diffusion of the Al self-interstitial along the coincidence interface of IrAl(110) with Ta-terminated WC-type TaN(0001), 9:16 surface unit cells, twist angle 5.9°, in-plane strain in TaN of -0.4% and -4.2% / GGA-PBEsol (remark: the same calculation in r2SCAN missed its lab check; an idealized interface) / migration barrier in the easiest direction minus the bulk's, plus the segregation energy: -2.49 eV
diffusion of the pair of substitutional Ge and a vacancy on Si sites along the (114)[1-10] symmetric tilt grain boundary in C11b WSi2 / RPBE (remark: not checked against measurements; may be too low, as the bulk's cell is small) / migration barrier in the easiest direction minus the bulk's, plus the segregation energy: -1.26 eV